formula; space group; system; theory; result
Zr3As; #82; -; BEEF-vdW; density of states within about 0.4 eV of the Fermi energy 0.869 states/eV per atom
RuCo8; #139; -; MACE-MPA-0 (machine-learned potential); "arithmetic mean of the Voigt and Reuss shear moduli 106.3 GPa; E_Hill 271.3 GPa; elastic stiffness coefficient c11 366.7 GPa; elastic stiffness coefficient c12 84.36 GPa; elastic stiffness coefficient c13 154.0 GPa; elastic stiffness coefficient c33 295.2 GPa"
C4H6N4O3Se2; #2; under biaxial strain of -1.6% in the (100) plane; r2SCAN+D3(BJ)-ATM; calculated VBM–CBM gap 3.45 eV
TaWN2; #164; -; LDA; density of states within about 0.4 eV of the Fermi energy 0.367 states/eV per atom